AsCdCs2H (P21/m) / HSE06 (remark: doubtful: it includes the strain energy of another functional's geometry) / heat of formation -0.35 eV/atom